Simulation summary

compound & system & method & remark & CBM weight on Be [%] & E$_c$(minority spin) − E$_c$(majority spin) [eV] \\
\hline
3C-SiC:Be (F-43m, 1.56% of Si sites, [Be] = 7.6×10²⁰ cm⁻³) & periodic impurity array (q = 0), undoped r2SCAN latt. params., site sym. 3m, w/o SOC & LAK on r2SCAN geometries & not checked against measurements; another form is close in energy, and other methods may prefer it & 0.3 & 0.001 \\